GaSe, nanosheet, two layers, turned 180°, Se over Se by DFT (LDA) => electron affinity χ 4.3 eV
TaS2, sheet, two layers, turned 180°, S over S by PBE+D3(BJ) => a 3.307 Å, nearest-neighbor distance averaged over all atoms 2.471 Å, vertical distance between the top and bottom atoms 9.632 Å, center-to-center interlayer distance 6.489 Å
PbI2, sheet, two layers, parallel, I over a deeper I by DFT (LDA) => IP 6.3 eV
Pt2NiPdSi2 [P-4m2], 2 + 2 superlattice by MACE-MPA-0 (machine-learned potential) => heat of formation -0.6 eV per atom
Ti2GaC MAX phase [P63/mmc] by SCAN => calculated Eg 0.0 eV
In2NSb [P-4m2] by DFT-PBEsol => a 3.895 Å, lattice constant c 6.237 Å, calculated density 6.414 g/cm^3, nearest-neighbor distance averaged over all atoms 2.376 Å, average distance between Sb and its 4 nearest neighbours 2.815 Å
TiTa2VC2 [Pm] by optB88-vdW => mean atomic volume 13 A^3/atom
IrPt2Cu3 [P3m1] by AM05 => net magnetic moment μ 0.1 μB/atom
YBiSc2O6 [P-6m2], 2 + 2 superlattice by MACE-MPA-0 (machine-learned potential) => B0 134 GPa
GeSb2S4, nanosheet by DFT (LDA) (remark: doubtful) => IP 5.3 eV
GeBrI, nanosheet, two layers, parallel, I over Ge by rev-vdW-DF2 => a 4.130 Å, nearest-neighbor distance averaged over all atoms 2.899 Å, vertical distance between the top and bottom atoms 10.05 Å, center-to-center interlayer distance 6.670 Å
GeBi2SeTe3, nanosheet, two layers, turned 180°, Se over Bi by HSE03 (remark: doubtful: the step to a band edge, which was taken from another method's bands, may not hold here) => vacuum work function 4.1 eV
CsSnCl2Br [P4/mmm] by DFT (r2SCAN) => conduction-band effective mass 0.13 mₑ
YTaO4 [I-4m2] by MACE-MPA-0 (machine-learned potential) => maximum phonon frequency at Γ (simulation cell) 671.3 cm^-1
MnFeCoNi [Pmmm], 2 + 2 superlattice by DFT-PBE => net magnetic moment μ 1.9 μB/atom; vs measured: MnFeCoNi (fcc, Fm-3m): saturation moment per atom = 0.19 μB (as-cast, not at 0 K)
VS2, sheet by DFT (r2SCAN) => IP 6.2 eV